DFT results

HSE06 run on m-HfO2, hafnium-site beryllium, net magnetization 1 μB (q = -1), 0 μB (q = -2) (remark: it has rearranged away from the named sites; one charge is never the lowest (negative U); such values missed their lab check) finished: effective phonon energy (charge -1, along the -1/-2 configuration coordinate) = 28 meV, relaxation energy (charge -2, from the geometry of charge -1) = 1.50 eV, Huang Rhys factor (charge -2, from the geometry of charge -1) = 41, effective phonon energy (charge -2, along the -1/-2 configuration coordinate) = 32 meV, emission width at 0 K (electron capture at charge -1) = 0.60 eV